When ordered MgSn0.5Ge0.5N2 (Pmn2_1) (-1.5% uniaxial strain along [100]) is calculated with DD-RSH-CAM, the computed minimum direct band gap is 3.374 eV.